First-principles data

[r2SCAN meta-GGA] CuBaGe₂ (space group R3̄m): density = 6.275 g/cm³, mean distance to the nearest neighbour = 2.718 Å, lattice constant a = 4.147 Å, lattice constant c = 18.45 Å, mean distance from the Cu site to its 6 nearest neighbours = 2.522 Å
[r2SCAN meta-GGA] CoTaTi₂ (space group Ama2): density = 9.215 g/cm³, mean distance to the nearest neighbour = 2.538 Å, lattice constant a = 4.915 Å, lattice constant b = 7.020 Å, lattice constant c = 7.011 Å, mean distance from the Co site to its 12 nearest neighbours = 2.765 Å
[DFT (PBEsol)] Zr₃GeP (space group Cmcm): density = 6.455 g/cm³, mean distance to the nearest neighbour = 2.543 Å, lattice constant a = 3.743 Å, lattice constant b = 11.05 Å, lattice constant c = 9.384 Å, mean distance from the Ge site to its 8 nearest neighbours = 2.888 Å
[HSE06 hybrid DFT] Zn₂BeMgSe₄ (space group Aem2): density = 4.497 g/cm³, mean distance to the nearest neighbour = 2.344 Å, lattice constant a = 7.935 Å, lattice constant b = 7.925 Å, lattice constant c = 11.28 Å
[r2SCAN meta-GGA] Ru₂CaSrO₆ (space group C2/m): density = 6.126 g/cm³, mean distance to the nearest neighbour = 2.076 Å, lattice constant a = 9.885 Å, lattice constant b = 3.181 Å, β of the conventional cell = 90.19 °, mean distance from the Ru site to its 6 nearest neighbours = 2.003 Å
[r2SCAN meta-GGA] NiMg₂ (space group I4/mcm): density = 3.553 g/cm³, mean distance to the nearest neighbour = 2.628 Å, lattice constant a = 6.161 Å, lattice constant c = 5.285 Å, shortest distance from Ni to another atom = 2.628 Å; vs measured: NiMg2 (hexagonal, P6222): density 3.43 g/cm³ (calculated from unit cell)
[HSE06 hybrid DFT] AgK₄RbAs₂ (space group R3̄m): density = 3.093 g/cm³, mean distance to the nearest neighbour = 3.120 Å, lattice constant a = 5.770 Å, lattice constant c = 27.91 Å, mean distance from the Ag site to its 2 nearest neighbours = 2.523 Å
[r2SCAN meta-GGA] NiMo₄Ti₅ (space group P4/mmm): density = 7.424 g/cm³, mean distance to the nearest neighbour = 2.695 Å, lattice constant a = 3.132 Å, lattice constant c = 15.54 Å, mean distance from the Ni site to its 8 nearest neighbours = 2.665 Å
[DFT (PBEsol)] body-centered cubic Nb: density = 8.820 g/cm³, mean distance to the nearest neighbour = 2.832 Å, lattice constant a = 3.271 Å, mean distance from the Nb site to its 8 nearest neighbours = 2.832 Å; vs measured: density 8.57 g/cm³ (cubic, 298 K), a = 3.294 Å
[DFT (PBEsol)] Mg4STe3 (space group P3m1): density = 3.501 g/cm³, mean distance to the nearest neighbour = 2.647 Å, lattice constant a = 4.422 Å, lattice constant c = 14.35 Å, mean distance from the Mg site to its 4 nearest neighbours = 2.708 Å
[r2SCAN meta-GGA] Co₅CuMo₂ (space group Amm2) (remark: doubtful: a missing or small moment may come from starting with too little spin, or none): density = 10.03 g/cm³, mean distance to the nearest neighbour = 2.474 Å, lattice constant a = 4.093 Å, lattice constant b = 5.120 Å, lattice constant c = 8.695 Å, mean distance from the Cu site to its 12 nearest neighbours = 2.528 Å
[r2SCAN meta-GGA] Co₄Sc₃Si₄ (space group Immm): density = 5.257 g/cm³, mean distance to the nearest neighbour = 2.428 Å, lattice constant a = 3.778 Å, lattice constant b = 6.454 Å, lattice constant c = 12.51 Å, mean distance from the Co site to its 5 nearest neighbours = 2.373 Å
[r2SCAN meta-GGA] Al₂CuNi (space group Imm2): density = 5.772 g/cm³, mean distance to the nearest neighbour = 2.484 Å, lattice constant a = 2.737 Å, lattice constant b = 7.813 Å, lattice constant c = 4.741 Å, mean distance from the Cu site to its 12 nearest neighbours = 2.632 Å
[r2SCAN meta-GGA] Hg₃Be₄S₆Se (space group R3m): density = 5.569 g/cm³, mean distance to the nearest neighbour = 2.205 Å, lattice constant a = 3.740 Å, lattice constant c = 67.14 Å, mean distance from the Be site to its 4 nearest neighbours = 2.210 Å
[DFT (PBEsol)] Ni₄Cu₅ (space group I4/mmm): density = 9.393 g/cm³, mean distance to the nearest neighbour = 2.474 Å, lattice constant a = 7.460 Å, lattice constant c = 3.510 Å, mean distance from the Cu site to its 12 nearest neighbours = 2.487 Å
[HSE06 hybrid DFT] In₃SrBa₂Si₃H₃ (space group R3): density = 4.847 g/cm³, mean distance to the nearest neighbour = 2.292 Å, lattice constant a = 7.719 Å, lattice constant c = 15.82 Å, mean distance from the Si site to its 3 nearest neighbours = 2.637 Å